Computed values

Calculations on the (0001) PtPb surface in P6₃/mmc, no. 194 (outermost layer Pt, subsurface Pb) with r²SCAN yield a work function of 4.65 eV. With r²SCAN, we obtain for the (111) CsCl-type MnRh surface (outermost layer Rh, subsurface Mn) a work function of 4.38 eV. With r²SCAN, we obtain for the (101) Sc₂Mg₂AgAu₂Zn surface in P-4m2, no. 115 (outermost layer a half layer of AgZn, subsurface 2 Sc) a work function of 3.42 eV. With r²SCAN, we obtain for the (101) WMo surface in P4/nmm, no. 129 (outermost layer 2 Mo, subsurface WMo) a work function of 3.98 eV.